A surface Zr atom (bonded to 6 O, and to N of the adsorbate; 1.4 Å below the adsorbate-free surface's top heavy atom) beside intact adsorbed Zr(NMe2)4 on monoclinic ZrO2(-111) hydroxylated to 4.5 bridged OH groups/nm² (coverage 0.75 per nm²) was studied in r2SCAN ΔSCF on r2SCAN+rVV10 geometries (remark: its lab check passed, but had no case like this; a bond of the surface opens; less sure for a transition metal in a compound), where its Zr 3d5/2 binding energy shift relative to the substrate peak equals -0.09 eV, its initial-state part of BE(Zr 3d5/2) − BE(substrate Zr 3d5/2) equals -0.05 eV and its ΔBE_final(Zr 3d5/2) vs. substrate peak equals -0.04 eV.
Within HSE06 ΔSCF on r2SCAN+rVV10 geometries, a Zr atom (bonded to 4 Cl, and to F of the surface) of intact adsorbed ZrCl4 on β-Si3N4(0001) surface with 6.0 F and 6.0 NH per nm² (coverage 0.67 per nm²) (remark: not checked against measurements; less sure, as electrons probably drifted into a level that the hole pulls down; less sure for a transition metal in a compound) is found to have a Zr 3d5/2 binding energy shift relative to Zr bonded to 4 Cl in gas-phase ZrCl4 of -1.11 eV.
A Zr atom (in C6H18N3Zr; bonded to 3 N, and to 2 O of the surface) of the adsorbed product of the step O-H* + Zr(NMe2)4 → O-Zr(NMe2)3* + HNMe2 on hydroxylated m-HfO2(-111) surface with terminal OH, bridging OH and H2O coverages of 2.3, 2.3 and 2.3 nm⁻² (coverage 0.76 per nm²) was studied in r2SCAN ΔSCF on r2SCAN+rVV10 geometries (remark: not checked against measurements; the product may have lower forms; less sure for a transition metal in a compound), where its Zr 3d5/2 chemical shift relative to Zr bonded to 4 N in gaseous Zr(N(CH3)2)4 equals 0.70 eV, its initial-state part of the Zr 3d5/2 shift (relative to Zr bonded to 4 N in gaseous Zr(NMe2)4) equals 1.56 eV and its final-state (screening) part of the Zr 3d5/2 shift (relative to Zr bonded to 4 N in gaseous Zr(NMe2)4) equals -0.86 eV.